gaseous YCl3(C2H4) (name: trichloro(ethylene)yttrium) was studied in ωB97X-D3(BJ), where its widest angle at yttrium between two Y–Cl bonds equals 119 °.